DFT results

According to r²SCAN+rVV10, Li5Cl4Br (space group I4/mmm) (at 4 GPa) has a harmonic average of the effective mass of holes over crystal directions of 0.905 m_0. According to DFT (LDA), Cd2MgSTe2 (space group Imm2) has a harmonic average of the effective mass of holes over crystal directions of 0.248 m_0, a G_Hill of 13.57 GPa, a VRH Young's modulus of 37.56 GPa, a ν (Hill average) of 0.383 and a polycrystalline longitudinal sound velocity of 3.737 km/s.